DFT results

compound & symmetry & case & functional & result \\
\hline
Ti2Ag & I4/mmm & - & DFT (PBEsol) & DOS near E_F (about ±0.2 eV) 0.718 states/eV per atom; average v_F 3.233 10⁵ m/s \\
HfPdP & P-62m & in the HfPdAs lattice & TM & DOS near E_F (about ±0.2 eV) 0.592 states/eV per atom \\
Pd2Au3NiIn3 & P-62m & P = 5 GPa & DFT (PBEsol) & DOS near E_F (about ±0.2 eV) 0.380 states/eV per atom \\
MgSc3O & Cmmm & - & DFT (r2SCAN) & DOS near E_F (about ±0.2 eV) 0.570 states/eV per atom \\